MACE-MPA-0 (machine-learned potential) run on WMo2Al8 (C2/m), (100) surface, 4.5 Å film finished: surface energy = 2.04 J/m2
DFT-LDA run on (101)-oriented tetragonal Al4CuRu surface (P4/mmm), slab thickness = 13.4 Å (remark: doubtful: the k-mesh, or the interpolation on it, may be too coarse) finished: density of states within about 0.2 eV of the Fermi level = 0.494 states/eV per atom